First-principles data

r²SCAN predicts that Sc3Cu4Ge4 in Immm has an intrinsic (phonon-limited) resistivity along the easy transport direction at 300 K of 13.90 μΩ·cm.